Calculated properties

Calculations on a P-on-O substitution (P_O) (site 2 of 3) in magnesia in #72 (1 in every 24 substituted) with r²SCAN (remark: doubtful: differences from other cells or methods may come from unequal k-meshes, smearings or other settings) yield a maximum spin magnetic moment on a single atom of 0.430 Bohr magnetons. With r²SCAN, we obtain for the (110) surface of TiRuFeAl in F-43m (4.2 Å film) (remark: doubtful) a WF of 4.52 eV. With HSEsol, we obtain for Zn5NbZr4 in #123 a calculated VBM–CBM gap of 0.00 eV. With r2SCAN+rVV10, we obtain for As substituting for C in HgCN2 in P21/c (1 in 8) a net spin magnetization integrated over the cell of 1 Bohr magnetons and a maximum spin magnetic moment on a single atom of 0.319 Bohr magnetons. Calculations on a neutral vacancy on the S sublattice (V_S) in a sheet of ordered GaTe0.5S0.5 (48-site supercell, all Δμ = 0 relative to the elemental phases) with LDA (remark: doubtful: it includes the strain energy of another functional's geometry) yield a defect formation enthalpy ΔHf of 3.54 eV. With PBEsol, we obtain for the (100) In2AuBaSi surface in #107 (4.6 Å slab) a surface energy per unit area of 0.75 J/m2. Calculations on the (10-10) surface of TaV2 in P63/mmc (8.7 Å film) with PBEsol yield an electronic DOS in a window of about ±0.2 eV centered on the Fermi energy of 1.188 states/eV per atom. Calculations on a neutral vacancy on the Ag sublattice (V_Ag) in GaCd2AgSe4 in #8 (32-site supercell, all Δμ = 0 relative to the elemental phases) with HSE06 (remark: doubtful: it includes the strain energy of another functional's geometry) yield a defect formation enthalpy ΔHf of 1.37 eV. With PET-OMAD-S (machine-learned potential), we obtain for VPt4 in I4/m (remark: without LO-TO splitting) an ω_max(Γ) of 200 cm-1. With HISS, we obtain for a neutral Sn vacancy (6-fold site) in a sheet of Sn2S3 (30-atom cell) (remark: doubtful) an ionization energy of 6.68 eV. With HSE06, we obtain for the (10-10) Al3CoLa3Si2 surface in #189 (18.4 Å slab) (remark: doubtful: it includes the strain energy of another functional's geometry) a surface energy per unit area of 1.11 J/m2. With PBEsol, we obtain for a neutral Pt vacancy in Y2PtNiC in P4/mmm (30-atom cell) an electronic DOS in a window of about ±0.4 eV centered on the Fermi energy of 0.525 states/eV per atom. With LDA, we obtain for Sb substituting for P (next to 2 Al and 2 B) in AlB2P2As in C2 (1 in 12) a calculated largest eigenvalue gap in the neighborhood of the Fermi level of 0.496 eV and a calculated ε(lowest unoccupied) − ε(highest occupied) of 0.496 eV. Calculations on the (11-20) surface of ilmenite-type ZnSiO3 in R-3 (4.8 Å film) with HSE06 yield an electron affinity (EA) of 3.39 eV. With HSE06, we obtain for a N-on-C substitution (N_C) (next to 3 Ta and 3 V) in CrVTaC2 in #160 (1 in every 14 substituted) an electronic DOS in a window of about ±0.4 eV centered on the Fermi energy of 0.524 states/eV per atom. With r²SCAN, we obtain for an Y-on-Zr substitution (Y_Zr) in ZrLi2K2Te4 in #5 (1 in every 4 substituted) an a of 6.611 Å, a b lattice parameter of 14.44 Å, a lattice parameter c of 6.587 Å, an average bond length at the dopant site (4 nearest neighbors) of 2.895 Å and a change in cell volume per atom of 0.059 %. With r2SCAN+SOC, we obtain for AuRh2Zr2 in #127 a volume of 17.9 Å^3/atom. With r²SCAN, we obtain for InPd2RhSc4 in #166 an a of 4.731 Å and a lattice parameter c of 23.11 Å. With LDA, we obtain for the (100) SnHfGe2O8 surface in #65 (9.7 Å slab) an electron affinity (EA) of 7.14 eV. With LDA, we obtain for a neutral Ga-on-Sc antisite (Ga_Sc) in GaScY in #129 (24-site supercell, all Δμ = 0 relative to the elemental phases) (remark: doubtful: it includes the strain energy of another functional's geometry) a defect formation enthalpy ΔHf of -0.30 eV. With r2SCAN+rVV10, we obtain for a neutral Y-on-Ni antisite (Y_Ni) (site 1 of 3) in AuNi4Y2As3 in #115 (30-atom simulation cell) an electronic DOS in a window of about ±0.4 eV centered on the Fermi energy of 0.459 states/eV per atom. With HSE06, we obtain for the (110) Ni2Pt2CoMn surface in #10 (13.7 Å slab) a net spin moment of 1.52 μB/atom. Calculations on a P-on-S substitution (P_S) (site 3 of 6) in Zn2Hg2S3Te in #6 (1 in every 12 substituted) with PBEsol yield a calculated ε(lowest unoccupied) − ε(highest occupied) of 0.000 eV. Calculations on CoRaTeO6 in #149 with LAK yield an electronic DOS in a window of about ±0.4 eV centered on the Fermi energy of 0.306 states/eV per atom, a near-EF spin polarization of -98.53 % and a maximum spin magnetic moment on a single atom of 0.705 Bohr magnetons. With SOGGA, we obtain for ScPd6Bi in P4/mmm an electronic DOS in a window of about ±0.4 eV centered on the Fermi energy of 0.388 states/eV per atom. With PBEsol, we obtain for MgPt2In in I4/mmm an electronic DOS in a window of about ±0.4 eV centered on the Fermi energy of 0.280 states/eV per atom. With LDA, we obtain for the (100) PdIr8 surface in #139 (8.1 Å slab) (remark: doubtful: it includes the strain energy of another functional's geometry) a surface energy per unit area of 3.88 J/m2. Calculations on the (100) surface of BaCa in P4/nmm (14.0 Å film) with HSE12s yield an electronic DOS in a window of about ±0.2 eV centered on the Fermi energy of 1.044 states/eV per atom. Calculations on a neutral native Sn interstitial (Sn_i) in SnCd3Pb4Se8 in #6 (32-atom simulation cell) with HSE06 (remark: doubtful: a label or description may not fit the structure that was computed) yield a calculated ε(lowest unoccupied) − ε(highest occupied) of 0.000 eV. With HSE06, we obtain for the (100) ThBa2S6 surface in #137 (10.9 Å slab) a mean nearest-neighbour (NN) spacing of 2.536 Å, a distance between the top and bottom atomic planes of the slab of 9.866 Å and a minimum interatomic distance of 2.072 Å. With HSE06, we obtain for a (100) slab of In3Ru (~7 Å thick) a calculated VBM–CBM gap of 0.00 eV. With r²SCAN, we obtain for the (001) Pd4ScAs2 surface in #136 (10.0 Å slab) a surface energy per unit area of 1.20 J/m2.